Calculated properties

formula	symmetry	theory	remark	result	experiment
VCu2S4	P-42m	HSE06	-	largest magnitude of the magnetisation integrated over one Cu-centred atomic sphere 0.17 Bohr magnetons; largest magnitude of the magnetisation integrated over one V-centred atomic sphere 0.15 Bohr magnetons; largest magnitude of the magnetisation integrated over one S-centred atomic sphere 0.13 Bohr magnetons	-
IrMg2P	Amm2	r2SCAN	-	avg. Bader charge (Mg) 1.60 e; avg. Bader charge (Ir) -2.08 e; avg. Bader charge (P) -1.13 e	-
CoTi4N2	Cmcm	r2SCAN	-	stiffness coefficient c11 416 GPa; stiffness coefficient c12 134 GPa; stiffness coefficient c13 103 GPa; stiffness coefficient c22 382 GPa; stiffness coefficient c23 133 GPa; stiffness coefficient c33 397 GPa	-
MnFe3Cr2P6O24	P1	r2SCAN+U	-	electron occupation of the 3d subshell per manganese atom 4.9; normalized first moment of the occupied Mn 3d projected density of states about the VBM -3.69 eV; electron occupation of the 3d subshell per iron atom 5.6; normalized first moment of the occupied Fe 3d projected density of states about the VBM -6.26 eV; electron occupation of the 3d subshell per chromium atom 4.0; normalized first moment of the occupied Cr 3d projected density of states about the VBM -3.15 eV	-
MoPd14Cu	P4/mmm	r2SCAN	-	reflectance at a wavelength of 450 nm 66 %; reflectance at a wavelength of 550 nm 70 %; reflectance at a wavelength of 633 nm 74 %; reflectance at a wavelength of 650 nm 75 %	-
scandium tungstate	Pbcn	r2SCAN	-	formation energy per atom -2.79 eV atom⁻¹	formation enthalpy -2.839 eV/atom
NaZn2HP2O8	P-1	r2SCAN shifted to the HSE06 gap	-	direct optical absorption onset E_onset at 1 μm⁻¹ 6.85 eV; calculated E_onset − Eg 0.79 eV; direct optical absorption onset E_onset at 10 μm⁻¹ 7.55 eV; direct contribution to the absorption coefficient at 589 nm 0.00 per μm; limiting efficiency of a 0.5-micrometre-thick solar cell based on the direct absorption spectrum 0.0 %	-
GaInMg	P-62m	r2SCAN	-	ε2^inter(3 eV) 9.5; ε2^inter(5 eV) 1.8	-
LaGaOSe2	Pca21	r2SCAN	-	electron occupation of the 5d subshell per lanthanum atom 1.3; normalized first moment of the occupied La 5d projected density of states about the VBM -2.68 eV; electron occupation of the 4f subshell per lanthanum atom 0.2; normalized first moment of the occupied La 4f projected density of states about the VBM -1.88 eV; electron occupation of the 4s subshell per gallium atom 1.0; normalized first moment of the occupied Ga 4s projected density of states about the VBM -7.21 eV	-
NpPa2Na3Se6	C2/m	r2SCAN+rVV10	-	ρ × λ (worst axis) 377 ×10⁻¹⁶ Ω m²; charge-current spin polarization Pj 100 %	-
Co6LuGe6	P6/mmm	r2SCAN	-	reflectance at a wavelength of 450 nm 48 %; reflectance at a wavelength of 550 nm 46 %; reflectance at a wavelength of 633 nm 44 %; reflectance at a wavelength of 650 nm 44 %	-
Ca4As2Te	Fd-3m	r2SCAN+rVV10	-	shear elastic modulus 8.9 GPa; Young's modulus 24.7 GPa; ν 0.39; ρ 2.99 g cm⁻³; incompressibility K 36.1 GPa; universal anisotropic index 1.7	-
ZrRh5Ga4	P4/mmm	r2SCAN	-	minimum Rh–Ga interatomic distance 2.56 angstrom; minimum Zr–Rh interatomic distance 2.88 angstrom	-
BaCoP2O8	C2/m	HSE06	-	largest magnitude of the magnetisation integrated over one Co-centred atomic sphere 0.86 Bohr magnetons	-
In3Ta3O12B2	P-62m	r2SCAN	-	electric field gradient Vzz at In 2.86 ×10²¹ V/m²; (Vxx − Vyy)/Vzz at the In site 0.45; unsigned quadrupole coupling constant (QCC) of In 53.3 MHz; max. NQR freq. (In) 8.74 MHz; electric field gradient Vzz at Ta -10.9 ×10²¹ V/m²; (Vxx − Vyy)/Vzz at the Ta site 0.03	-
Ru3Ir	Pmm2	r2SCAN	-	ε2^inter(3 eV) 33; ε2^inter(5 eV) 8.9	-
CuAg3Na3F8	C2/m	r2SCAN+U	-	electric field gradient Vzz at Cu -25.0 ×10²¹ V/m²; (Vxx − Vyy)/Vzz at the Cu site 0.01; unsigned quadrupole coupling constant (QCC) of Cu 133 MHz; max. NQR freq. (Cu) 66.6 MHz	-
tellurium	Pm-3m	r2SCAN+rVV10	-	electron occupation of the 5s subshell per tellurium atom 1.9; centroid of the occupied Te 5s PDOS (EF = 0) -11.63 eV; electron occupation of the 5p subshell per tellurium atom 4.0; centroid of the occupied Te 5p PDOS (EF = 0) -3.41 eV	-
Fr2CoSiO4	Cmc21	r2SCAN+U	-	energy above the hull (EAH) 0.0 meV per atom; ρ 6.34 g cm⁻³; heat of formation with spin-orbit effects included -2.209 eV atom⁻¹	-
Ga2RhHf2	C2/m	r2SCAN	-	electric field gradient Vzz at Rh 7.35 ×10²¹ V/m²; (Vxx − Vyy)/Vzz at the Rh site 0.42	-
GaNpO4(OH)2	P-1	r2SCAN	-	volume 10.6 Å^3/atom	-
Pu5Cr2S12	C2/m	r2SCAN	-	magnetization M 1.47 μ_B/atom	-
Rh3BaSi6	Cmcm	r2SCAN	-	formation energy per atom -0.51 eV atom⁻¹	-
SnPbMg2Cs4	Amm2	r2SCAN	-	electron occupation of the 5p subshell per cesium atom 6.0; normalized first moment of the occupied Cs 5p projected density of states about the VBM -10.12 eV; electron occupation of the 6s subshell per lead atom 1.8; normalized first moment of the occupied Pb 6s projected density of states about the VBM -7.75 eV; electron occupation of the 6p subshell per lead atom 4.0; normalized first moment of the occupied Pb 6p projected density of states about the VBM -0.69 eV	-
C8H16CuF6N4O4	C2/c	r2SCAN+rVV10	-	magnetization M 0.00 μ_B/atom	-
NbTiO4	P21/c	r2SCAN+U	-	volume 11.4 Å^3/atom	-
Al2Mg3Ba	C2/m	r2SCAN	metallic, and in good metals electrons carry most of the heat	bulk modulus divided by modulus of rigidity 1.72; longitudinal elastic wave velocity (vl) 4.95 km/s; shear wave velocity 2.83 km/s; Debye velocity 3.15 km/s; T_Debye 312 K; minimal lattice thermal conductivity (k_min) 0.65 W/(m·K)	-
FeMoO4Cl	P4/nmm	HSE06	-	calculated smallest direct band-gap energy Eg,dir 3.49 eV	-
RhNi3La4	Pmm2	r2SCAN	-	absorption cross section per unit volume of a small sphere in water from 400 to 700 nm 15 μm²/μm³; absorption cross section per unit volume of a small sphere in water from 700 to 1350 nm 5.0 μm²/μm³	-
Mg2IBr3	P-3m1	r2SCAN+rVV10 shifted to the HSE06 gap	-	direct optical absorption onset E_onset at 1 μm⁻¹ 5.29 eV; calculated E_onset − Eg 0.03 eV; direct optical absorption onset E_onset at 10 μm⁻¹ 6.04 eV; direct contribution to the absorption coefficient at 589 nm 0.00 per μm; limiting efficiency of a 0.5-micrometre-thick solar cell based on the direct absorption spectrum 0.0 %	-
K2Co(CO3)2·4H2O	P21/c	r2SCAN+U+rVV10	-	mh* (∥ b) 8.3 m0	-
La3CoGe3	C2/m	r2SCAN	-	electric field gradient Vzz at Co -4.99 ×10²¹ V/m²; (Vxx − Vyy)/Vzz at the Co site 0.40; unsigned quadrupole coupling constant (QCC) of Co 50.7 MHz; max. NQR freq. (Co) 10.7 MHz	-